Within rSCAN, a sheet of GaS2 [P-1] (3-layer-thick film) is found to have an E_vac − E_CBM of 3.90 eV.
Substitutional cesium on the barium site (CsBa) (site 2 of 4) in Ba5CrN5 [C2/m] (1 out of 20) was studied in vdW-DF-cx, where its net μ_spin per cell equals 1 μ_B and its largest atomic spin magnetic moment equals 0.129 μ_B.
Ni substituting for In in Nb3In [Pm-3n] (1 in 8) was studied in DFT (r2SCAN), where its density of states N(E) averaged over approximately EF ± 0.4 eV equals 1.212 states/eV per atom.
Within DFT (r2SCAN), substitutional bismuth on the manganese site (BiMn) in betaII-lithium manganese silicate (1 out of 4) is found to have a unit-cell edge length a of 6.420 Å, a b of 5.369 Å, a c of 5.059 Å, an average distance from the dopant site to its 4 nearest neighbors of 2.422 Å and a lattice volume change on a per-atom basis of 4.527 %.
Substitutional silicon on the carbon site (SiC) (6-fold site) in Al8C3N4 [R-3m] (1 out of 9) was studied in HISS, where its density of states N(E) averaged over approximately EF ± 0.4 eV equals 0.069 states/eV per atom.
V8Au2AlSiB4 [Imm2] was studied in DFT (PBEsol), where its enthalpy of formation equals -0.33 eV/atom.
The (10-10) surface of Zr6GaBi2 [P-62m] (19.9 Å film) was studied in DFT (PBEsol), where its work function Φ equals 3.74 eV.
A neutral missing copper atom (VCu) in Sr3Au4Cu2 [C2/m] (pure-element reservoirs, 27-atom supercell) was studied in MACE-MPA-0 (machine-learned potential), where its formation energy equals 0.16 eV.
The (100) surface of CFTS [I-42m] (slab thickness = 10.8 Å) was studied in DFT-LDA (remark: not the ground state), where its work function Φ equals 5.29 eV.
The (0001) surface of Pd2Sn4Sb [R-3m] (9.5 Å film) was studied in OFR2 (remark: doubtful: it includes the strain energy of another functional's geometry), where its specific surface energy equals 0.70 J m-2.
The (100) surface of hafnium oxide [Pmn21] (slab thickness = 3.4 Å) was studied in HSE12s, where its theoretical VBM–CBM gap equals 5.89 eV. As measured, bulk HfO2 (amorphous) has a band gap of 5.7 eV (electron energy loss spectroscopy).
The (001) surface of La2PdAl2 [C2/m] (9.2 Å film) was studied in r2SCAN+SOC, where its density of states N(E) averaged over approximately EF ± 0.2 eV equals 0.972 states/eV per atom.
W3P [C2] was studied in hybrid DFT (HSE06), where its density of states N(E) averaged over approximately EF ± 0.4 eV equals 0.478 states/eV per atom.
Within PET-OMat-S (machine-learned potential), a neutral missing iridium atom (VIr) (site 1 of 2) in Ti6Ir7Al16 [Fm-3m] (pure-element reservoirs, 29-atom supercell) is found to have a formation energy of 2.78 eV.
Within EV93, Na substituting for Ti in baddeleyite-type TiO2 [P21/c] (1 in 8) is found to have a net μ_spin per cell of 1.002 μ_B and a largest atomic spin magnetic moment of 0.572 μ_B.
Sc4AlSeS2 [P2/m] was studied in DFT (r2SCAN), where its theoretical VBM–CBM gap equals 0.00 eV.
Ca2Al3Si4 [P21] was studied in r2SCAN-L, where its density of states N(E) averaged over approximately EF ± 0.4 eV equals 0.346 states/eV per atom.
Within PET-OMat-S+D3(BJ) (machine-learned potential), Li4BaBi2 [R-3m] is found to have a volume per atom of 24.7 Å^3/atom.
Within hybrid DFT (HSE06), the (110) surface of FeCo4Ge [C2/m] (12.6 Å film) (remark: doubtful: it includes the strain energy of another functional's geometry) is found to have a specific surface energy of 1.67 J m-2.
Within SevenNet-l3i5 (machine-learned potential), Sc6SiSe5 [C2/m] is found to have a volume per atom of 20.5 Å^3/atom.
Within r2SCAN+rVV10, a neutral missing copper atom (VCu) in B27 YCu (supercell size: 32 atoms) is found to have a density of states N(E) averaged over approximately EF ± 0.4 eV of 0.722 states/eV per atom.
Within DFT (PBEsol), a neutral Y vacancy (12-fold site) in Y6RuGa2 [P31m] (27-atom cell) (remark: doubtful: the average over energy may be far from the value at the Fermi level itself, and can even change the other way) is found to have a density of states N(E) averaged over approximately EF ± 0.4 eV of 1.000 states/eV per atom.
Substitutional hafnium on the zirconium site (HfZr) (6-fold site) in Zr10FeSb5 [C2] (1 out of 20) was studied in PBEsol+DMFT, where its long-time d-shell moment in the paramagnet (maximum over sites) equals 1.003 μ_B and its highest instantaneous on-site magnetic moment of the d electrons equals 2.037 μ_B.
The (110) surface of Zr2PdAl [P4/mmm] (slab thickness = 8.5 Å) was studied in DFT (r2SCAN), where its mean nearest-neighbour distance equals 2.840 Å, its separation of the film's two opposite outermost atomic planes equals 6.515 Å and its smallest interatomic separation equals 2.807 Å.
Within DFT (PBEsol), roterbärite (CuPdBiSe3) is found to have a theoretical VBM–CBM gap of 0.33 eV.
Within DFT-LDA, a neutral missing cobalt atom (VCo) in shandite-type Co3Sn2Se2 (supercell size: 28 atoms) is found to have a density of states N(E) averaged over approximately EF ± 0.4 eV of 0.856 states/eV per atom and a largest atomic spin magnetic moment of 0.002 μ_B.
Within DFT (r2SCAN), a neutral missing nickel atom (VNi) in Ni3CuAl4 [Im-3m] (pure-element reservoirs, 32-atom supercell) is found to have a formation energy of 1.30 eV.
Within vdW-DF-C09, W2S5O [I4/mmm] is found to have a compression modulus of 119 GPa.
Within HISS, Sc3Te4 [Cmmm] is found to have a density of states N(E) averaged over approximately EF ± 0.4 eV of 0.300 states/eV per atom.
Within r2SCAN+rVV10, the (100) surface of Mn3Co4Ga [I4/mmm] (slab thickness = 6.0 Å) is found to have a density of states N(E) averaged over approximately EF ± 0.2 eV of 0.585 states/eV per atom, a spin polarization near the Fermi level of -16.14 % and a largest atomic spin magnetic moment of 3.615 μ_B.
The (0001) surface of Fe3Ni [R-3m] (slab thickness = 4.0 Å) was studied in DFT (r2SCAN), where its net magnetic moment μ equals 2.38 μB per atom.
The (11-20) surface of hcp Sn [P63/mmc] (10.1 Å film) was studied in DFT (PBEsol), where its theoretical VBM–CBM gap equals 0.00 eV. As measured, bulk Sn (α (gray tin), Fd-3m) has a band gap of 0.0 eV (zero-gap).